First-principles data

Al₄AsPSb₂ in R3m, No. 160 | rev-vdW-DF2 | formation energy from the elements -0.31 eV atom⁻¹
BaTiP2S8 in P-3 | r2SCAN+D3(BJ)-ATM (remark: doubtful: it includes the strain energy of another functional's geometry) | formation energy from the elements -1.04 eV atom⁻¹
Cd2GeSn3Se6 in C2/m | PBEsol | formation energy from the elements -0.40 eV atom⁻¹
CaAl₂Si₂ (calcium aluminum silicide) in P6₃/mmc, No. 194 | MS0 (remark: doubtful: it includes the strain energy of another functional's geometry) | formation energy from the elements -0.26 eV atom⁻¹
intermetallic Sc₂MnOs₂Sn in P-3m1, No. 164 | r2SCAN+rVV10 | formation energy from the elements -0.30 eV atom⁻¹
ScInTe2 in R-3m | BEEF-vdW | formation energy from the elements -0.87 eV atom⁻¹
Ge₃S₄Te₂ in P-3m1, No. 164 | rVV10 | formation energy from the elements -0.16 eV atom⁻¹
Al₂CdSeTe₃ in P1, No. 1 | MS0 | formation energy from the elements -0.61 eV atom⁻¹
Sc₂InN₃ (scandium indium nitride) in P2/m, No. 10 | PBEsol | formation energy from the elements -1.30 eV atom⁻¹
intermetallic Ti₆Mn₃Al₂Tl in Cmmm, No. 65 | HSE06 | formation energy from the elements 0.05 eV atom⁻¹
ScHf₂B₆ (scandium hafnium boride) in P6/mmm, No. 191 | r2SCAN | formation energy from the elements -1.04 eV atom⁻¹
intermetallic Hf₂ZrAl in P4/mmm, No. 123 | SCAN | formation energy from the elements -0.28 eV atom⁻¹